formula	case	functional	remark	result
gas-phase abstraction Ru(cymene)(tmm) + OH → Ru(cyclo[C(CH(CH2)(CH3))CHCHC(CH3)CHCH])(tmm) + H2O	cymene: p-cymene, tmm: trimethylenemethane	PBE0-D3(BJ)//ωB97X-D3(BJ)	the same calculation in ωB97M-V missed its lab check on transition metals' reaction enthalpies	enthalpy change of the reaction at 298 K -69.6 kJ/mol
addition reaction RuOF₄ + NH₃ → Ru(NH₂)(OH)F₄ in the gas phase	-	PBE0-D3(BJ)//ωB97X-D3(BJ)	not checked against measurements; spin-contaminated	enthalpy change of the reaction at 298 K -34.7 kJ/mol
oxidative addition reaction Rh(CH₂CHCH₂)(CO)₂ + SiH₂Cl₂ → Rh(CH₂CHCH₂)(SiH₂Cl)Cl(CO)₂ in the gas phase	-	ωB97M-V//ωB97X-D3(BJ)	this method missed its lab check on transition metals' reaction enthalpies; a species has a lower, rearranged form	enthalpy change of the reaction at 298 K 18.6 kJ/mol; ΔG of reaction at 100 °C and 1 bar 84.1 kJ/mol; ΔG of reaction at 200 °C and 1 bar 101.9 kJ/mol; ΔG of reaction at 300 °C and 1 bar 119.6 kJ/mol; ΔG of reaction at 400 °C and 1 bar 137.1 kJ/mol
the gas-phase reaction Zr(N(CH3)2)3Cp → Zr(N(CH3)2)2(CH3N)Cp + CH3	-	optB88-vdW//PBE0-D3(BJ)	not checked against measurements	reaction enthalpy Δ_rH at T = 298 K 310.2 kJ/mol
gas-phase reaction MoOCl3 + NH3 → MoOCl2(NH2) + HCl	-	r²SCAN-D4//PBE0-D3(BJ)	not checked against measurements	reaction enthalpy ΔH_r at T = 298 K 40.6 kJ/mol
bimolecular gas-phase abstraction step SiH₃ + WOCl₄ → SiH₃Cl + WOCl₃	-	PW6B95-D3(BJ)//ωB97X-D3(BJ)	the same calculation in ωB97M-V missed its lab check on transition metals' reaction enthalpies; strong spin-orbit coupling is left out	enthalpy change of the reaction at 298 K -168.5 kJ/mol
the gas-phase ligand exchange Pt(acac)2 + BH3 → PtH(acac) + BH2OC(CH3)(CHC(CH3)(O))	acac: acetylacetonate	PW6B95-D3(BJ)//ωB97X-D3(BJ)	not checked against measurements	enthalpy change of the reaction at 298 K -21.1 kJ/mol
oxidative addition reaction W(CO)₅ + N₂H₄ → W(NH₂)₂(CO)₅ in the gas phase	-	PW6B95-D3(BJ)//ωB97X-D3(BJ)	the same calculation in ωB97M-V missed its lab check on transition metals' reaction enthalpies; a species has a lower, rearranged form	enthalpy change of the reaction at 298 K -102.4 kJ/mol
gas-phase reaction HfH4 + NH3 → HfH3(NH2) + H2	-	ωB97M(2)//PBE0-D3(BJ)	not checked against measurements	reaction enthalpy ΔH_r at T = 298 K -138.4 kJ/mol
gas-phase reaction ZnHEt → Zn + C2H6	-	ωB97M-V//PBE0-D3(BJ)	not checked against measurements	reaction enthalpy ΔH_r at T = 298 K -47.3 kJ/mol; reaction free energy at 298 K and 1 bar -75 kJ/mol; reaction free energy at 500 K and 1 bar -93 kJ/mol; reaction free energy at 700 K and 1 bar -110 kJ/mol
the gas-phase reaction Al(CH3)ClF → Al(CH3)Cl + F	-	ωB97M(2)//PBE0-D3(BJ)	not checked against measurements	reaction enthalpy Δ_rH at T = 298 K 653.2 kJ/mol
gas-phase reaction Hf(CH3)2Cp2 + Si(NH2)4 → Hf(NHSi(NH2)3)(CH3)Cp2 + CH4	second reactant: a molecular model of an amino group; surface modeled: silicon nitride	PW6B95-D3(BJ)//ωB97X-D3(BJ)	not checked against measurements	enthalpy change of the reaction at 298 K -120.5 kJ/mol
gas-phase reaction AlCpCl2 → AlCpCl + Cl	-	r²SCAN+rVV10//PBE0-D3(BJ)	not checked against measurements	reaction enthalpy Δ_rH at T = 298 K 464.6 kJ/mol
ligand-exchange pathway from TaI₅ + Al(CH₃)₃ to Ta(CH₃)I₄ + Al(CH₃)₂I in the gas phase	-	PBE0-D3(BJ)//ωB97X-D3(BJ)	not checked against measurements	enthalpy change of the reaction at 298 K -32.0 kJ/mol
gas-phase reaction TeH(NHMe) → Te + MeNH2	-	r²SCAN-D4//PBE0-D3(BJ)	not checked against measurements; spin-orbit coupling is treated only roughly	reaction enthalpy ΔH_r at T = 298 K 54.0 kJ/mol
gas-phase reaction CHCCHCHCHO → CHCCHCHCO + H	-	ωB97M(2)//PBE0-D3(BJ)	-	reaction enthalpy Δ_rH at T = 298 K 348.1 kJ/mol